DFT results

[r²SCAN] Rb2GeClBr5 in I4mm, tetragonal, biaxial ε_∥ = +2.4%, (001) plane (remark: doubtful): hole mass (harmonic mean over directions) = 1.240 m_e
[GGA-PBEsol] MgMn4Ga3 in R-3m, rhombohedral: volume = 13 Å³/atom
[RPA@r2SCAN] ScO2 in C2/m, monoclinic: formation energy = -3.2 eV/atom
[GGA-PBEsol] HfNi3 in Pmmn: density of states within about 0.2 eV of the Fermi level = 0.458 states/eV per atom, shear modulus (Hill average) = 76.41 GPa, Young's modulus (Hill average) = 203.1 GPa, Poisson's ratio (Hill average) = 0.329, longitudinal speed of sound in a polycrystal = 5.055 km/s, transverse speed of sound in a polycrystal = 2.553 km/s